Calculated properties

formula, case, theory, remark, result
Al(CH3CH(CH2)CH3)Cl adsorbed on Al-terminated γ-TiAl(110), -, rev-vdW-DF2, -, minimum adsorbate–surface Al–Ti distance 2.67 Å; shortest bond from adsorbate Al to surface Al 2.85 Å; minimum adsorbate–surface Cl–Al distance 2.37 Å; intramolecular Al–C bond length of the adsorbed species 2.00 Å; longest C–C bond in the adsorbed species 1.54 Å; intramolecular Al–Cl bond length of the adsorbed species 2.42 Å
AlI₃ on the Al-terminated (110) surface of Al₃Ti, -, rev-vdW-DF2, "some starts fell apart, so it may be short-lived", minimum adsorbate–surface Al–Ti distance 2.65 Å; shortest bond from adsorbate Al to surface Al 2.87 Å; minimum adsorbate–surface I–Al distance 2.81 Å; d_max(Al-I) within the adsorbate 2.85 Å
AlEt3 adsorbed on bare Ti(0001), "coverage 0.84 × 10¹⁴ cm⁻², molecular state", rev-vdW-DF2, "the program warned about an electronic state; at best metastable, as a reacted form is lower in r2SCAN+rVV10", shortest Al-Ti bond length between adsorbate and surface 2.69 Å